rVV10 run on CaOBr [C2/m], sheet, 2 layers finished: cleavage energy = 0.3 J/m²
GGA-PBEsol run on BaCuAlSi2(100) surface [I-4m2], thickness t = 8.7 Å finished: surface energy = 0.9 J/m²
SOGGA run on Pt3Cu5 [R-3m], neutral Pt on the Cu site (Pt_Cu) (site 2 of 3), 32-atom supercell, Cu-rich conditions (remark: doubtful: it includes the strain energy of another functional's geometry) finished: defect formation energy = -0.1 eV
BEEF-vdW run on V5Pt4Pd [P4/mmm], Au replacing Pt (Au_Pt) (site 2 of 2), doped with 25% gold finished: density of states within about 0.4 eV of the Fermi level = 1.046 states/eV per atom
TM run on PtCu2(10-10) surface [P-3m1], thickness t = 4.6 Å finished: density of states within about 0.2 eV of the Fermi level = 0.637 states/eV per atom
SCAN run on Fe6SiGe2 [P-62m] finished: volume = 12 Å³ per atom
DFT-LDA run on ScI3 [R-3], sheet, 3 layers finished: electron affinity = 4.4 eV
HSE run on BaPd2Sn2(100) surface [P4/nmm], thickness t = 7.1 Å finished: calculated band gap = 0.0 eV
GGA-PBEsol run on Ti6CBi2 [I4/mmm] (remark: doubtful: the average over energy may be far from the value at the Fermi level itself, and can even change the other way) finished: density of states within about 0.2 eV of the Fermi level = 1.019 states/eV per atom
DFT-LDA run on In3Al5P8 [R3m], neutral Al interstitial, 48-atom cell (remark: doubtful) finished: net spin moment of the cell = 0.001 μB, largest spin moment on one atom = 0.000 μB
GGA-PBEsol run on Ti3GaAl2(100) surface [C2/m], thickness t = 4.2 Å finished: density of states within about 0.2 eV of the Fermi level = 1.471 states/eV per atom
HSE run on RuPt2Al4 [R-3m] finished: density of states within about 0.4 eV of the Fermi level = 0.226 states/eV per atom
r²SCAN run on portlandite (CaH2O2), neutral vacant Ca site (Va_Ca), periodic cell with 45 atoms finished: mean outward shift of the defect site's first shell of neighbours = 0.381 Å, largest shift of a host atom = 0.382 Å
GGA-PBEsol run on Pd6Au5Al [Immm] finished: bulk modulus = 184 GPa
GGA-PBEsol run on Ti2NbZn3 [P4/mmm], (110) surface, 4.0 Å film finished: surface energy = 2.0 J/m²
r²SCAN run on Sc5In3N8 [P2/m], neutral vacant Sc site (Va_Sc) (site 2 of 4), 32-atom supercell, referenced to the pure elements finished: defect formation energy = 9.8 eV
HSE run on Mg3Zn5S3O2SeTe2 [Pmm2] (remark: doubtful) finished: calculated band gap = 0.3 eV
HSE06@PBE run on Sb2O3 [Pccn] finished: calculated smallest direct gap = 3.095 eV [experimental value: optical gap = 3.3 eV (orthorhombic)]
HSE run on CsCl-type ScCo finished: calculated band gap = 0.0 eV [experimental value: band gap = 0 eV (CsCl type, a metal, no gap)]
r²SCAN run on InGaP2(11-20) surface [R-3m], thickness t = 4.0 Å finished: surface energy = 0.7 J/m²
GGA-PBEsol run on KCdBiCl6 [P312] finished: energy of formation = -1.3 eV per atom
HSE run on Hf5S8Se2, neutral vacant Hf site (Va_Hf) (next to 4 S and 2 Se) in a sheet, 30-atom supercell, referenced to the pure elements (remark: doubtful: it includes the strain energy of another functional's geometry) finished: defect formation energy = 8.3 eV
LC-ωPBE run on Mg2Cd2STe3 [P1], Bi replacing Te (Bi_Te) (next to 3 Cd and 1 Mg), 1 out of 12 finished: calculated gap between filled and empty levels = 5.124 eV, net spin moment of the cell = 1 μB, largest spin moment on one atom = 0.329 μB
GGA-PBEsol run on Ge8Ru2AsP7 [P1], short dopant–dopant distance (remark: doubtful: the reference from which the result counts may be unsound) finished: interaction energy of the pair (negative for attraction) = 0.021 eV